compound; case; method; shortest interfacial H-Mo bond, adsorbate H to substrate Mo [Å]
atomic H adsorbed on clean Mo(110); coverage 0.89 per nm²; rev-vdW-DF2; 1.94